{"formula": "single water molecule introduced into a-InGaZnO4 (remaining whole or reacting to form two -OH groups)", "case": "at a site beside a void where it rests at charge 0 as two hydroxyls, with O bonded to In at 2.15 Å, In at 2.25 Å, Ga at 2.27 Å, and O bonded to Zn at 2.05 Å, Zn at 2.12 Å, In at 2.38 Å", "xc": "HISS", "remark": "a learned potential made the glass; not checked against measurements, and a related check on crystals missed; one site in one model", "E(2 OH) − E(intact molecule) [eV]": -0.27}